Relaxed structures from a DFT study of Si on P's site at the perfect screw dislocation in InP (F-43m)

They can include metastable forms and reference structures, such as a clean host or a free molecule. Learned potentials proposed many of the starting structures, and made any amorphous part.

The defect in the dipole's cell (In288P287Si, charge -1), relaxed in r2SCAN:
576
Lattice="22.1075 -20.4519 2.0873 21.4886 20.4519 -2.0897 0 0 16.707" pbc="T T T"
In 31.32 10.643 -1.019
P 14.402 9.716 -0.795
P 28.895 9.848 -0.795
In 14.394 7.163 -0.703
P 26.493 6.428 -0.603
P 21.649 9.804 -0.568
In 16.811 10.582 -0.631
In 24.058 10.678 -0.612
P 16.813 13.131 -0.594
In 26.459 14.11 -0.637
P 19.253 6.372 -0.542
In 21.66 7.247 -0.521
P 24.05 13.236 -0.539
In 19.208 14.026 -0.507
In 19.284 3.821 -0.383
P 19.187 16.577 -0.348
In 21.582 17.463 -0.322
In 42.391 0.419 0.038
P 21.516 20.008 -0.014
In 6.026 0.501 0.107
In 31.251 0.538 0.149
P 26.749 -3.8 0.407
In 14.698 -3.076 0.412
P 5.92 3.04 0.417
In 29.165 -2.921 0.499
In 37.411 3.746 0.452
P 12.347 -4.047 0.738
P 35.002 2.843 0.652
In 8.328 3.853 0.678
In 12.284 -6.566 0.821
P 8.332 6.419 0.782
P 31.634 -7.212 0.854
In 32.555 7.228 0.926
P 10.752 9.781 1.016
P 32.549 9.793 1.034
In 10.749 7.217 1.13
P 9.836 -7.248 1.186
In 34.034 -6.356 1.226
In 13.176 10.594 1.248
P 33.994 -3.766 1.321
In 30.129 3.96 1.325
P 30.115 6.496 1.254
In 27.693 10.701 1.326
P 13.232 2.889 1.379
P 15.618 6.335 1.421
P 27.696 13.265 1.415
P 11.151 -0.613 1.519
In 18.029 7.197 1.532
In 25.284 7.281 1.49
P 18.024 9.751 1.472
P 25.279 9.839 1.464
In 20.429 10.632 1.523
In 15.586 14.005 1.467
P 4.944 -3.782 1.644
In 36.438 -3.014 1.621
In 7.341 -2.875 1.565
P 27.741 3.019 1.63
In 15.63 3.777 1.583
P 22.876 6.405 1.573
P 20.42 13.187 1.579
In 22.823 14.064 1.57
P 20.496 2.963 1.736
In 22.897 3.848 1.729
P 22.793 16.616 1.747
P 36.246 -0.474 1.998
In 13.46 0.382 2.002
In 27.702 0.455 1.978
P 18.2 -0.469 2.11
P 25.328 -0.417 2.062
In 20.592 0.419 2.058
In 38.688 0.374 2.086
In 2.396 0.459 2.088
P 7.241 -0.353 2.173
P 20.816 -17.482 2.41
In 23.211 -16.596 2.417
P 23.099 -3.837 2.389
In 18.282 -3.018 2.385
In 25.502 -2.952 2.444
P 15.883 -3.895 2.526
P 38.648 2.92 2.51
In 4.721 3.88 2.524
P 23.186 -14.04 2.567
In 18.327 -13.261 2.61
In 25.591 -13.172 2.645
In 20.734 -9.825 2.616
P 20.726 -7.266 2.559
In 23.132 -6.39 2.566
P 15.918 -14.135 2.718
P 18.326 -10.699 2.672
P 25.592 -10.611 2.671
P 28.006 -7.175 2.719
In 15.892 -6.451 2.667
P 30.464 -3.751 2.701
In 11.037 -3.019 2.698
In 28 -9.734 2.812
P 9.555 3.127 2.838
In 33.788 3.772 2.834
In 13.485 -9.859 2.89
P 13.488 -7.303 2.925
In 30.43 -6.322 2.9
P 33.78 6.345 2.962
In 9.488 0.591 3.087
In 31.291 0.58 3.103
In 31.329 10.67 3.159
P 35.287 -7.304 3.295
In 8.626 -6.331 3.318
P 11.986 6.348 3.27
P 31.352 3.118 3.385
In 11.99 3.778 3.391
In 28.906 7.293 3.385
P 14.384 9.763 3.384
P 28.906 9.853 3.393
P 8.664 -3.756 3.516
In 32.846 -3.009 3.514
In 14.396 7.2 3.475
In 16.8 10.607 3.54
In 26.459 14.098 3.533
P 19.246 6.351 3.636
P 26.496 6.438 3.573
P 21.648 9.792 3.608
In 24.056 10.667 3.566
P 16.791 13.163 3.572
P 24.052 13.224 3.636
P 37.68 -3.894 3.69
P 16.854 2.916 3.718
In 26.52 3.881 3.702
In 21.652 7.235 3.654
In 19.198 14.035 3.67
In 40.078 -3.016 3.837
In 3.703 -2.949 3.78
P 24.117 3.005 3.83
In 19.263 3.796 3.797
P 19.167 16.589 3.837
In 21.567 17.472 3.86
P 29.04 -0.353 4.047
P 40.003 -0.467 4.115
In 16.894 0.38 4.135
In 24.183 0.458 4.14
P 14.456 -0.489 4.248
P 3.544 -0.415 4.167
P 21.805 -0.444 4.159
In 35.264 0.378 4.229
In 42.391 0.417 4.165
In 5.913 0.458 4.25
P 21.466 20.018 4.167
P 24.431 -17.447 4.486
In 19.566 -16.655 4.518
P 19.497 -3.875 4.482
In 21.895 -2.99 4.459
In 19.518 -6.429 4.645
P 26.743 -3.782 4.579
In 14.633 -3.035 4.588
P 5.946 3.021 4.597
P 19.552 -14.093 4.682
P 26.805 -14.017 4.74
In 21.958 -13.213 4.661
P 21.955 -10.653 4.706
In 24.365 -9.778 4.746
P 17.115 -7.303 4.74
P 24.36 -7.218 4.674
In 29.145 -2.874 4.655
P 32.947 -0.608 4.698
In 37.425 3.771 4.65
In 14.71 -13.285 4.841
In 17.117 -9.86 4.774
In 26.771 -6.34 4.773
In 29.212 -13.165 4.925
P 14.712 -10.728 4.934
P 29.211 -10.61 4.917
P 12.192 -3.777 4.888
P 35.025 2.891 4.855
In 8.328 3.967 4.9
P 31.638 -7.244 5.034
In 12.229 -6.372 4.991
P 8.317 6.499 4.974
In 32.544 7.214 5.093
In 31.632 -9.801 5.15
P 10.753 9.793 5.197
P 32.543 9.781 5.203
In 10.756 7.232 5.306
P 9.831 -7.213 5.368
In 34.088 -6.557 5.399
P 30.125 6.416 5.439
P 34.146 -4.041 5.48
In 30.129 3.845 5.542
In 13.174 10.599 5.466
In 27.679 10.703 5.5
P 13.214 2.827 5.589
P 15.61 6.312 5.589
P 18.02 9.75 5.635
P 25.273 9.831 5.643
P 27.676 13.258 5.597
In 7.366 -2.922 5.715
P 22.87 6.405 5.75
In 18.021 7.192 5.703
In 25.278 7.272 5.668
In 20.428 10.631 5.694
P 20.423 13.188 5.747
In 15.583 13.994 5.666
In 22.83 14.068 5.74
P 4.955 -3.8 5.813
In 36.503 -3.075 5.807
P 27.716 3.037 5.807
In 15.615 3.748 5.768
P 20.497 2.963 5.909
In 22.898 3.851 5.899
P 22.808 16.623 5.911
In 9.467 0.553 6.039
In 27.824 0.496 6.112
P 18.192 -0.482 6.206
P 36.57 -0.538 6.178
P 25.419 -0.395 6.237
In 20.575 0.415 6.196
P 7.13 -0.415 6.299
In 38.901 0.395 6.274
In 2.369 0.455 6.297
In 13.355 0.344 6.435
In 18.266 -3.026 6.543
P 20.804 -17.489 6.579
In 23.202 -16.607 6.585
P 23.116 -3.827 6.575
In 25.519 -2.934 6.629
P 23.182 -14.05 6.741
P 20.733 -7.26 6.743
In 23.141 -6.383 6.747
P 15.87 -3.911 6.658
P 38.682 2.924 6.686
In 4.712 3.877 6.674
In 18.333 -13.253 6.789
In 25.588 -13.175 6.822
P 25.583 -10.618 6.846
In 20.738 -9.819 6.796
In 15.887 -6.466 6.826
P 30.413 -3.793 6.844
P 15.925 -14.118 6.909
P 18.33 -10.692 6.856
P 27.99 -7.202 6.889
In 13.477 -9.867 7.025
In 27.996 -9.76 6.984
P 13.474 -7.308 7.02
P 32.942 -0.61 6.96
P 9.545 2.987 6.967
In 33.742 3.777 7.039
In 30.407 -6.35 7.066
In 11.041 -3.128 7.13
P 33.763 6.348 7.139
In 31.318 10.647 7.332
In 32.846 -3.125 7.447
P 11.971 6.339 7.441
In 8.604 -6.35 7.51
In 11.942 3.775 7.543
In 28.894 7.295 7.53
P 35.276 -7.299 7.557
P 11.152 -0.613 7.612
P 31.339 2.989 7.609
In 14.394 7.163 7.649
P 14.401 9.716 7.556
P 28.894 9.848 7.558
P 8.613 -3.792 7.731
P 26.491 6.428 7.75
In 16.808 10.586 7.715
In 24.058 10.678 7.743
P 16.808 13.137 7.747
In 26.459 14.11 7.717
P 19.253 6.373 7.811
In 21.659 7.248 7.833
P 21.649 9.804 7.786
P 24.05 13.236 7.816
In 19.207 14.024 7.844
P 37.669 -3.908 7.92
In 3.72 -2.937 7.946
P 16.886 2.932 7.9
In 26.51 3.871 7.903
In 40.064 -3.023 8.038
P 24.105 3.001 8.005
In 19.283 3.821 7.971
P 19.187 16.575 8.011
In 21.583 17.46 8.029
In 35.153 0.334 8.134
P 3.633 -0.398 8.334
P 21.768 -0.438 8.323
P 28.918 -0.416 8.273
In 17.101 0.404 8.307
In 24.163 0.452 8.279
P 21.517 20.006 8.32
P 14.77 -0.534 8.4
P 39.99 -0.481 8.38
In 42.371 0.413 8.383
In 6.029 0.499 8.459
In 31.262 0.551 8.546
In 21.877 -2.984 8.629
P 24.417 -17.448 8.663
In 19.587 -16.639 8.701
P 19.475 -3.868 8.653
In 21.965 -13.213 8.836
In 19.505 -6.424 8.82
P 26.75 -3.8 8.759
In 14.698 -3.075 8.766
P 5.92 3.038 8.77
In 37.405 3.738 8.817
P 19.56 -14.085 8.859
P 26.805 -14.017 8.917
P 21.958 -10.655 8.883
In 24.366 -9.782 8.924
P 17.097 -7.294 8.919
P 24.36 -7.226 8.852
In 26.77 -6.354 8.949
In 29.166 -2.923 8.861
In 14.693 -13.266 9.023
In 17.102 -9.855 8.953
P 35.003 2.824 8.994
In 8.327 3.85 9.031
In 29.207 -13.144 9.135
P 14.686 -10.698 9.11
P 29.214 -10.59 9.106
P 12.347 -4.046 9.092
P 8.33 6.415 9.136
P 31.632 -7.216 9.21
In 12.283 -6.565 9.175
In 31.641 -9.782 9.333
In 32.549 7.236 9.274
P 10.749 9.775 9.37
P 32.546 9.799 9.384
P 9.835 -7.245 9.539
In 10.747 7.212 9.483
In 34.03 -6.365 9.59
P 30.111 6.497 9.605
In 13.174 10.587 9.601
P 33.991 -3.776 9.69
P 13.232 2.889 9.732
In 30.124 3.962 9.677
In 27.692 10.701 9.679
P 15.618 6.335 9.774
In 25.283 7.281 9.843
P 18.021 9.756 9.821
P 25.278 9.84 9.819
P 27.695 13.265 9.769
In 15.584 13.999 9.818
In 7.34 -2.875 9.919
P 11.152 -0.613 9.874
In 15.63 3.778 9.936
P 22.875 6.405 9.927
In 18.028 7.201 9.883
In 20.427 10.634 9.876
P 20.415 13.189 9.933
In 22.82 14.065 9.924
P 4.943 -3.783 9.999
In 36.435 -3.026 9.998
P 27.738 3.017 9.981
P 20.495 2.964 10.09
In 22.896 3.848 10.082
P 22.79 16.617 10.102
P 36.235 -0.485 10.31
In 27.699 0.453 10.322
P 25.326 -0.42 10.41
In 13.46 0.382 10.356
In 20.592 0.419 10.411
In 2.396 0.456 10.431
P 18.2 -0.469 10.463
P 7.241 -0.354 10.526
In 38.678 0.372 10.461
P 23.098 -3.839 10.741
In 18.282 -3.018 10.738
P 20.804 -17.489 10.766
In 23.202 -16.603 10.77
In 25.501 -2.954 10.796
P 23.179 -14.047 10.921
P 20.724 -7.27 10.912
In 23.131 -6.393 10.919
P 15.883 -3.895 10.88
P 38.64 2.917 10.873
In 4.718 3.877 10.876
In 18.323 -13.268 10.966
In 25.585 -13.177 10.998
P 18.323 -10.705 11.025
P 25.587 -10.616 11.024
In 20.731 -9.829 10.969
In 15.892 -6.451 11.02
P 15.913 -14.143 11.072
P 28.001 -7.18 11.072
P 30.461 -3.756 11.055
In 11.036 -3.019 11.052
In 13.484 -9.859 11.243
In 27.995 -9.739 11.165
P 9.555 3.125 11.192
In 33.781 3.784 11.188
P 13.488 -7.303 11.278
In 30.424 -6.327 11.255
P 33.774 6.356 11.305
In 9.487 0.59 11.442
In 31.273 0.584 11.491
In 31.329 10.671 11.512
P 11.985 6.346 11.624
P 35.285 -7.315 11.652
In 8.625 -6.33 11.672
P 31.344 3.123 11.737
In 11.99 3.776 11.745
In 28.905 7.293 11.739
P 14.383 9.759 11.738
P 28.906 9.853 11.747
In 14.395 7.199 11.829
P 8.663 -3.755 11.87
In 32.839 -3.011 11.887
P 26.496 6.437 11.926
In 16.799 10.606 11.894
In 24.054 10.669 11.92
P 16.789 13.159 11.926
In 26.457 14.099 11.887
P 19.245 6.354 11.988
In 21.651 7.237 12.007
P 21.646 9.794 11.962
P 24.049 13.226 11.99
In 19.192 14.04 12.025
P 37.676 -3.914 12.054
In 3.7 -2.949 12.133
P 16.854 2.917 12.072
In 26.52 3.88 12.055
In 40.066 -3.009 12.193
P 24.117 3.004 12.182
In 19.263 3.798 12.151
P 19.161 16.593 12.191
In 21.56 17.476 12.214
P 29.018 -0.359 12.398
P 40.03 -0.464 12.46
P 3.54 -0.414 12.516
P 21.805 -0.445 12.511
In 16.895 0.38 12.488
In 42.405 0.417 12.505
In 24.182 0.457 12.49
P 21.47 20.023 12.518
P 14.456 -0.489 12.602
In 35.273 0.371 12.589
In 5.91 0.457 12.602
P 24.428 -17.451 12.837
P 19.497 -3.875 12.834
In 21.895 -2.99 12.811
In 19.559 -16.66 12.88
P 26.738 -3.785 12.932
In 14.633 -3.035 12.941
P 5.945 3.02 12.949
P 19.548 -14.097 13.038
In 21.954 -13.217 13.016
P 24.357 -7.221 13.027
In 19.518 -6.43 12.998
In 29.141 -2.88 13.01
P 32.929 -0.61 13.042
In 37.413 3.762 13.025
P 26.8 -14.021 13.092
P 21.952 -10.656 13.06
In 17.117 -9.861 13.127
In 24.362 -9.781 13.099
P 17.115 -7.304 13.093
In 26.768 -6.343 13.126
In 14.708 -13.287 13.198
P 12.192 -3.777 13.242
P 35.005 2.908 13.197
In 29.208 -13.172 13.277
P 14.712 -10.729 13.286
P 29.203 -10.619 13.27
In 12.229 -6.372 13.344
In 8.326 3.965 13.254
P 8.316 6.497 13.327
P 31.624 -7.261 13.386
In 32.545 7.214 13.447
In 31.624 -9.813 13.504
P 10.752 9.79 13.55
P 32.544 9.782 13.556
P 9.83 -7.213 13.721
In 10.755 7.23 13.659
In 34.072 -6.575 13.752
P 34.139 -4.072 13.83
P 30.126 6.418 13.793
In 13.173 10.596 13.821
P 13.214 2.827 13.943
In 30.128 3.848 13.899
P 15.61 6.312 13.944
In 27.68 10.703 13.854
P 27.676 13.258 13.95
In 25.279 7.272 14.022
P 18.019 9.751 13.99
P 25.273 9.831 13.996
In 20.426 10.633 14.048
In 15.588 13.984 14.03
In 7.364 -2.921 14.07
In 15.615 3.748 14.122
P 22.871 6.404 14.102
In 18.02 7.192 14.057
P 20.421 13.19 14.1
In 22.827 14.071 14.094
P 4.952 -3.799 14.168
In 36.482 -3.053 14.164
P 27.715 3.038 14.161
P 20.498 2.963 14.262
In 22.899 3.85 14.253
P 22.805 16.627 14.265
In 9.463 0.553 14.394
Si 36.593 -0.532 14.526
In 20.576 0.416 14.549
In 27.813 0.497 14.465
P 18.193 -0.482 14.559
P 25.411 -0.397 14.59
In 38.906 0.4 14.632
In 2.371 0.456 14.65
P 7.125 -0.414 14.653
In 13.355 0.344 14.788
P 20.808 -17.488 14.934
In 23.203 -16.606 14.938
P 23.114 -3.827 14.929
In 18.267 -3.026 14.896
P 15.87 -3.911 15.011
In 25.518 -2.935 14.983
P 38.71 2.944 15.045
In 4.714 3.879 15.027
P 23.184 -14.048 15.094
In 18.33 -13.252 15.145
In 20.738 -9.818 15.15
P 20.732 -7.259 15.096
In 23.141 -6.383 15.101
In 25.589 -13.175 15.175
P 18.33 -10.69 15.209
P 25.582 -10.619 15.199
P 27.986 -7.206 15.242
In 15.888 -6.466 15.179
P 30.407 -3.798 15.194
P 15.925 -14.12 15.264
In 27.994 -9.762 15.337
P 32.94 -0.606 15.3
P 9.544 2.987 15.322
In 13.478 -9.867 15.379
P 13.475 -7.308 15.373
In 30.402 -6.352 15.416
In 33.747 3.777 15.385
In 11.041 -3.129 15.484
P 33.763 6.351 15.495
In 32.844 -3.111 15.777
P 11.97 6.339 15.796
P 35.278 -7.305 15.908
In 8.604 -6.351 15.865
In 11.941 3.775 15.897
In 28.897 7.294 15.886
P 11.151 -0.613 15.965
P 31.341 2.991 15.964
P 8.612 -3.792 16.084
P 37.671 -3.932 16.274
In 3.717 -2.935 16.301
P 16.887 2.931 16.253
In 26.512 3.871 16.259
In 40.049 -3.013 16.39
P 24.107 3.002 16.36
In 35.224 0.383 16.474
P 28.9 -0.416 16.628
In 24.164 0.453 16.636
P 40.025 -0.47 16.738
P 3.628 -0.395 16.693
P 21.769 -0.437 16.677
In 17.101 0.404 16.66
P 14.77 -0.534 16.753
P 24.421 -17.445 17.015
P 19.475 -3.866 17.007
In 21.877 -2.983 16.983
In 19.599 -16.62 17.055
P 19.571 -14.067 17.213
In 21.973 -13.202 17.19
P 21.963 -10.646 17.237
P 24.361 -7.222 17.206
In 19.506 -6.423 17.174
P 26.807 -14.015 17.27
In 17.103 -9.853 17.306
In 24.37 -9.778 17.278
P 17.097 -7.292 17.272
In 26.772 -6.352 17.303
In 14.694 -13.264 17.376
In 29.209 -13.142 17.488
P 14.687 -10.695 17.463
P 29.216 -10.588 17.459
In 31.643 -9.778 17.685
